Computed values

## Ga4GeSb2Te [I-42m, #121]
r²SCAN+rVV10 results
percent change of axes for 1 percent of volume (a): 0.34
percent change of axes for 1 percent of volume (c): 0.32

## Ba4SnF10 [I4/m, #87]
r2SCAN results
percent change of axes for 1 percent of volume (a): 0.34
percent change of axes for 1 percent of volume (c): 0.33

## Ba3Gd4O9 [R32, #155]
r2SCAN results
percent change of axes for 1 percent of volume (a): 0.32
percent change of axes for 1 percent of volume (c): 0.35

## Hf3TiO8 [I-42m]
r2SCAN results
percent change of axes for 1 percent of volume (a): 0.26
percent change of axes for 1 percent of volume (c): 0.48